Simulation summary

| Formula | Symmetry | Case | Functional | Remark | Density of states within about 0.4 eV of the Fermi level [states/eV per atom] |
|---|---|---|---|---|---|
| SnGe13 | P1 | neutral Sn interstitial (Sn_i), 28-atom cell | DFT (PBEsol) | doubtful: a label or description may not fit the structure that was computed | 0.213 |
| Ti3AlC2 | P63/mmc | Sb substituting for Ti (3-fold site), 1 in 24 | HISS | - | 0.240 |
| Al9Nb2Ti | Fmmm | - | r2SCAN+D3(BJ) | - | 0.268 |
| InTi3S6 | P-3m1 | - | MS-PBEl | - | 0.356 |
| Al4Pd2LaSi | P4/nmm | substitutional Au impurity at the Pd site (AuPd) (5-fold site), 1 in 8 | r2SCAN+D3(BJ)-ATM | - | 0.321 |
| C15 Cr2Ti | - | - | mBEEF | - | 0.634 |
| Ti4N2PSb | P-6m2 | neutral Sb-on-P antisite, 32-atom cell | TM | - | 0.502 |
| Al6Ga2N5P3 | Cm | substitutional Sn impurity at the P site (SnP) (site 1 of 3), 1 in 9 | DFT (PBEsol) | - | 0.178 |